{"formula": "NiHfSrAs2", "sg": "I-4m2, tetragonal", "case": "on the lattice of SrTiNiAs2", "xc": "r2SCAN+rVV10", "mean density of states in a window of roughly ±0.2 eV centred on EF [states/eV per atom]": 0.084}
{"formula": "Al4MoTi3", "sg": "C2, monoclinic", "xc": "HSE06", "mean density of states in a window of roughly ±0.2 eV centred on EF [states/eV per atom]": 0.585}
{"formula": "TiGe", "sg": "P213", "case": "on the lattice of CrGe", "xc": "r2SCAN", "mean density of states in a window of roughly ±0.2 eV centred on EF [states/eV per atom]": 0.749}
{"formula": "SrYAg2", "sg": "P4/mmm", "case": "on the lattice of SrCaAg2", "xc": "PBEsol", "remark": "doubtful: the average over energy may be far from the value at the Fermi level itself, and can even change the other way", "mean density of states in a window of roughly ±0.2 eV centred on EF [states/eV per atom]": 0.847}
{"formula": "AlIr7", "sg": "Fm-3m, cubic", "xc": "r2SCAN", "mean density of states in a window of roughly ±0.2 eV centred on EF [states/eV per atom]": 0.717}
{"formula": "AuCaAs", "sg": "P-62m, hexagonal", "xc": "PBEsol", "mean density of states in a window of roughly ±0.2 eV centred on EF [states/eV per atom]": 0.090, "energy relative to the P63mc phase [meV/atom]": 36.85}
{"formula": "Ga2AuLa", "sg": "R-3m, rhombohedral", "case": "+3% biaxial strain in the (0001) plane", "xc": "PBEsol", "mean density of states in a window of roughly ±0.2 eV centred on EF [states/eV per atom]": 0.447, "mean magnitude of the group velocity on the Fermi surface [10⁵ m/s]": 5.202, "strain energy Es [meV/atom]": 18.52, "average in-plane stress (σxx + σyy)/2 (tensile > 0) [GPa]": 4.420}
{"formula": "PdAu5", "sg": "R32, rhombohedral", "xc": "PBEsol+SOC", "mean density of states in a window of roughly ±0.2 eV centred on EF [states/eV per atom]": 0.341}
{"formula": "VAu3", "sg": "P4/mmm", "case": "on the lattice of NbAu3", "xc": "PBEsol", "mean density of states in a window of roughly ±0.2 eV centred on EF [states/eV per atom]": 0.915, "mean magnitude of the group velocity on the Fermi surface [10⁵ m/s]": 3.745, "direction-averaged Drude plasma frequency [eV]": 5.366, "ħω_p,ab [eV]": 5.871, "Drude plasma frequency for light polarized along c [eV]": 4.177, "orientation-averaged ρλ product [10⁻¹⁶ Ω m²]": 8.383}
{"formula": "Pd8Te", "sg": "I4/mmm", "case": "-2% uniaxial strain along [001]", "xc": "optB88-vdW", "mean density of states in a window of roughly ±0.2 eV centred on EF [states/eV per atom]": 1.036}
{"formula": "Cu2Ru2YC", "sg": "P4/mmm, tetragonal", "xc": "PBEsol", "mean density of states in a window of roughly ±0.2 eV centred on EF [states/eV per atom]": 0.713, "polycrystalline shear modulus in the Voigt-Reuss-Hill approximation [GPa]": 60.89, "Young's modulus E in the Hill approximation [GPa]": 165.0, "c11 [GPa]": 389.9, "c12 [GPa]": 95.41, "c13 [GPa]": 132.2}
{"formula": "PdAg", "sg": "I41/amd, tetragonal", "xc": "LDA (VWN)", "mean density of states in a window of roughly ±0.2 eV centred on EF [states/eV per atom]": 0.400}
{"formula": "HfNbTi2N2", "sg": "Pm", "case": "on the lattice of HfZrTi2N2", "xc": "optB88-vdW", "mean density of states in a window of roughly ±0.2 eV centred on EF [states/eV per atom]": 0.505}
{"formula": "Ga3Cu2", "sg": "P-3m1, trigonal", "case": "+1.5% uniaxial strain along [0001]", "xc": "HSE06", "mean density of states in a window of roughly ±0.2 eV centred on EF [states/eV per atom]": 0.323, "strain energy Es [meV/atom]": 1.250, "uniaxial tensile stress (negative in compression) [GPa]": 1.915}
{"formula": "Li3Zn", "sg": "I4/mmm, tetragonal", "xc": "OFR2", "mean density of states in a window of roughly ±0.2 eV centred on EF [states/eV per atom]": 0.389, "mean magnitude of the group velocity on the Fermi surface [10⁵ m/s]": 8.323}
{"formula": "W2NiAl3", "sg": "R-3m", "case": "-4.5% uniaxial strain along [0001], other dimensions held", "xc": "LDA", "mean density of states in a window of roughly ±0.2 eV centred on EF [states/eV per atom]": 0.383}
{"formula": "Cu4PtMg", "sg": "F-43m, cubic", "xc": "LDA", "mean density of states in a window of roughly ±0.2 eV centred on EF [states/eV per atom]": 0.354}
{"formula": "Au2Si", "sg": "Cmcm, orthorhombic", "xc": "HSE06", "mean density of states in a window of roughly ±0.2 eV centred on EF [states/eV per atom]": 0.163, "energy relative to the Fm-3m phase [meV/atom]": -17.14}
{"formula": "RuSi", "sg": "P21/c", "case": "on the lattice of CoSi", "xc": "r2SCAN", "mean density of states in a window of roughly ±0.2 eV centred on EF [states/eV per atom]": 0.364}
{"formula": "Al6TaCu", "sg": "P4/mmm, tetragonal", "xc": "MS-PBEl", "mean density of states in a window of roughly ±0.2 eV centred on EF [states/eV per atom]": 0.531}
{"formula": "CuRhZrSc", "sg": "F-43m, cubic", "case": "at 12 GPa", "xc": "TM", "mean density of states in a window of roughly ±0.2 eV centred on EF [states/eV per atom]": 0.705, "mean magnitude of the group velocity on the Fermi surface [10⁵ m/s]": 4.119}
{"formula": "InCu2Ta", "sg": "Fm-3m, cubic", "case": "on the lattice of TaOs2In", "xc": "PBEsol", "mean density of states in a window of roughly ±0.2 eV centred on EF [states/eV per atom]": 0.519, "mean magnitude of the group velocity on the Fermi surface [10⁵ m/s]": 3.469}
{"formula": "AlAg4", "sg": "C2/m, monoclinic", "case": "on the lattice of Ag4In", "xc": "LDA", "mean density of states in a window of roughly ±0.2 eV centred on EF [states/eV per atom]": 0.284}
{"formula": "AuCa2B", "sg": "R3m, rhombohedral", "case": "on the lattice of Ca2IrB", "xc": "r2SCAN", "mean density of states in a window of roughly ±0.2 eV centred on EF [states/eV per atom]": 0.684, "direction-averaged Drude plasma frequency [eV]": 5.335, "ħω_p,ab [eV]": 6.418, "Drude plasma frequency for light polarized along c [eV]": 1.728, "orientation-averaged ρλ product [10⁻¹⁶ Ω m²]": 11.21, "product of resistivity and electron mean free path in the ab plane [10⁻¹⁶ Ω m²]": 7.907}
{"formula": "HgBaAsH", "sg": "P4/nmm, tetragonal", "case": "-0.5% biaxial strain in the (001) plane", "xc": "MGGAC", "mean density of states in a window of roughly ±0.2 eV centred on EF [states/eV per atom]": 0.053}
{"formula": "Nb4N5", "sg": "I4/m, tetragonal", "case": "-0.8% biaxial strain in the (001) plane", "xc": "HSEsol", "mean density of states in a window of roughly ±0.2 eV centred on EF [states/eV per atom]": 0.142, "strain energy Es [meV/atom]": 3.064, "average in-plane stress (σxx + σyy)/2 (tensile > 0) [GPa]": -5.797}
{"formula": "Al5Rh3Ir2", "sg": "P4/mmm, tetragonal", "xc": "r2SCAN", "mean density of states in a window of roughly ±0.2 eV centred on EF [states/eV per atom]": 0.241}
{"formula": "W3Ti", "sg": "Ama2", "xc": "r2SCAN", "remark": "doubtful", "mean density of states in a window of roughly ±0.2 eV centred on EF [states/eV per atom]": 0.866}
{"formula": "Sn3Cu2La", "sg": "P6/mmm, hexagonal", "case": "on the lattice of LaCu2Ga3", "xc": "optB86b-vdW", "mean density of states in a window of roughly ±0.2 eV centred on EF [states/eV per atom]": 0.283}
{"formula": "VS2", "sg": "R3m, rhombohedral", "case": "-3.6% uniaxial strain along [1-100], other dimensions held", "xc": "PBEsol+SOC", "mean density of states in a window of roughly ±0.2 eV centred on EF [states/eV per atom]": 0.682, "largest single-site spin moment (m_max) [μB]": 0.550, "max. abs. orbital moment on a single atom [μB]": 0.001}
{"formula": "InScSb2Te6", "sg": "R3m, rhombohedral", "case": "on the lattice of ScBiSb2Te6", "xc": "LDA", "mean density of states in a window of roughly ±0.2 eV centred on EF [states/eV per atom]": 0.262}
{"formula": "AlRh2CaSi", "sg": "I4mm, tetragonal", "case": "at 5 GPa", "xc": "PBEsol", "mean density of states in a window of roughly ±0.2 eV centred on EF [states/eV per atom]": 0.422}